Calculated properties

At the DFT-PBEsol level, the (100) surface of orthorhombic AlRu₂La₂ (Immm, No. 71) (film 4.0 angstroms in thickness) shows a work function of 2.90 eV. According to DFT-HSE06, the (100) surface of Fe2Ir (C2/m) (4.2 Å film) has a work function of 4.22 eV. According to DFT-PBEsol, the (001) surface of orthorhombic CoLaSr (Cmcm, No. 63) (film 3.9 angstroms in thickness) has a work function of 2.39 eV. According to r2SCAN+SOC, the (100) surface of orthorhombic SnAgNi₂ (Ama2, No. 40) (film 6.6 angstroms in thickness) has a work function of 4.57 eV. According to DFT-PBEsol, the (100) surface of orthorhombic LaSrSi₃ (Cmcm, No. 63) (film 9.0 angstroms in thickness) has a work function of 3.50 eV. According to SG4, a slab cut parallel to the (100) plane of Sn₂ZnLu (with a thickness of about 8 Å) has a work function of 3.84 eV. According to DFT (LDA), the (010) surface of RbK2SnSb3 (Cm) (10.8 Å film) has a work function of 3.26 eV. At the DFT-PBEsol level, the (110) surface of tetragonal Pt₈V (I4/mmm, No. 139) (film 17.6 angstroms in thickness) shows a work function of 5.54 eV. At the BLYP level, the (001) surface of perovskite NbCaO₃ (film 5.5 angstroms in thickness) shows a work function of 1.71 eV. According to DFT-HSE06, a neutral Se vacancy (site 3 of 7) in a sheet of Hf2Ti2Se7Te (36-atom cell) has a work function of 4.99 eV. At the BLYP level, the (100) surface of monoclinic In₃Ni₇ (C2/m, No. 12) (film 19.5 angstroms in thickness) shows a work function of 3.84 eV. According to WC, the (010) surface of monoclinic Hf₂S₃ (C2/m, No. 12) (film 21.2 angstroms in thickness) has a work function of 3.97 eV. At the DFT-PBEsol level, the (010) surface of monoclinic MoTa₃As₃P (Cm, No. 8) (film 6.7 angstroms in thickness) shows a work function of 4.82 eV. At the r2SCAN+SOC level, the (100) surface of tetragonal Ru₂LaGeP (I4mm, No. 107) (film 4.1 angstroms in thickness) shows a work function of 4.12 eV. According to DFT-r2SCAN, the (110) surface of ThRhSb (F-43m) (7.0 Å film) has a work function of 3.41 eV. According to DFT-HSE06, the (110) surface of tetragonal ordered Hf₀.₈Zr₀.₂C (I4/mmm, No. 139) (film 4.6 angstroms in thickness) has a work function of 3.04 eV. At the rVV10 level, a 2D sheet of orthorhombic ErSeI (Pmmn, No. 59) (1L) (remark: not the ground state) shows a work function of 6.25 eV. At the DFT-PBEsol level, the (100) surface of BaCuGa3 (I4mm) (4.4 Å film) shows a work function of 3.42 eV. According to DFT-r2SCAN, the (110) surface of tetragonal Pd₄RhFe₄ (I4/mmm, No. 139) (film 11.2 angstroms in thickness) has a work function of 4.42 eV. According to DFT-PBEsol, the (100) surface of monoclinic Mo₂TaSi₆ (C2/m, No. 12) (film 5.9 angstroms in thickness) has a work function of 4.97 eV. According to optB88-vdW, the (112̄0) surface of rhombohedral NiTe (R3m, No. 160) (film 5.2 angstroms in thickness) has a work function of 4.58 eV. According to DFT (LDA), the (100) surface of Mg4AgCu (I422) (6.5 Å film) has a work function of 3.50 eV. At the HISS level, the (101) surface of tetragonal RhCaAsF (P4/nmm, No. 129) (film 10.8 angstroms in thickness) (remark: doubtful) shows a work function of 4.12 eV. At the DFT-PBEsol level, the (10-11) surface of Cu3Si2 (R-3m) (4.6 Å film) shows a work function of 4.34 eV.